formula & case & functional & remark & areal density of contacts from the film's Ti to the electrode's Sr [per nm²] & shortest length of contacts from the film's Ti to the electrode's Sr [Å] & mean length of contacts from the film's Ti to the electrode's Sr [Å] & areal density of contacts from the film's Pb to the electrode's Sr [per nm²] & shortest length of contacts from the film's Pb to the electrode's Sr [Å] & mean length of contacts from the film's Pb to the electrode's Sr [Å] \\
\hline
tetragonal-phase (P4mm) PbTiO₃ (001) capacitor with a SrO-ended SrRuO₃(001) lower electrode and an Ag(001) upper electrode, shorted & 17 cation planes thick, ending in TiO2, cubic perovskite SrRuO3 and fcc Ag strained to fit the film, abrupt single-domain model, polarized away from the top interface, reached by spontaneous reversal from the opposite polarity, at the interface that the polarization points toward & r2SCAN+rVV10 & not checked against measurements; the top electrode is strained by up to 5.0%; the film reconstructed here & 26.6 & 3.44 & 3.44 & 6.6 & 3.99 & 3.99 \\